DFT results

At the r2SCAN+rVV10 level, the reaction O-AlMe(OiPr)* + H2O2 → O-Al(OMe)(OiPr)* + H2O (oxidant's insertion; following O-H* + AlMe2(OiPr) → O-AlMe(OiPr)* + CH4; the grafted Al is bonded to one O and one OH of the surface) on α-cristobalite SiO2(101) surface with 4.9 single silanol groups/nm² (1.63 nm² cell) (remark: not checked against measurements) shows a forward barrier from the adsorbed state of 1.17 eV, a saddle-point energy relative to the reactant asymptote of 0.31 eV and a backward barrier from an intermediate of 4.70 eV.